Simulation summary

With r²SCAN+rVV10, we obtain for a P42/mnm bct ZnO (100) film, free-standing, 6 cation layers (indices based on a 5.5 × 5.5 × 3.3 Å unit cell, 2×1 supercell, coverage of 2 HF per 36 Å² on each side) (remark: not checked against measurements) an average bond length of 4-fold coordinated surface O of 1.97 Å, an average q_Bader of surface O bound to 4 cations of -1.27 e, a mean cation–H2O bond distance for 1-fold coordinated H2O at the surface of 2.01 Å and an average Bader charge on surface H2O species coordinated to 1 metal atom of 0.06 e.